formula & space group & method & remark & ω_max(Γ) [cm^-1] \\
\hline
ordered Cs₀.₅Rb₀.₅O & Pmmn & r2SCAN meta-GGA & without LO-TO splitting & 823 \\